DFT results

Calculations on an isolated sheet of MgP2ZrS6 with r²SCAN (remark: doubtful: the cells may be in different spin or electronic states, so their differences needn't come from the stated change) yield a work function of 4.2 eV.